BeTe in F-43m, stretched along [110], otherwise unconstrained; r2SCAN; Be-Te bond length (most elongated bond of this type) under a tensile strain of 12.5% 2.593 angstrom; Be-Te bond length (most elongated bond of this type) under a tensile strain of 15% 2.626 angstrom; Be-Te bond length (most elongated bond of this type) under a tensile strain of 17.5% 2.660 angstrom; Be-Te bond length (most elongated bond of this type) under a tensile strain of 20% 2.696 angstrom; Be-Te bond length (most elongated bond of this type) under a tensile strain of 22.5% 2.733 angstrom; Be-Te bond length (most elongated bond of this type) under a tensile strain of 25% 2.771 angstrom